First-principles data

Compound & Symmetry & Case & Functional & Bader charge of H [e] & Bader volume of H [Å³] \\
\hline
Ti$_3$SiC$_2$ (titanium silicocarbide) & P6$_3$/mmc & interstitial hydrogen atom (H$_\text{i}$), energetically preferred site, H with 2 Ti and 3 Si neighbors & r²SCAN & -0.57 & 5.4 \\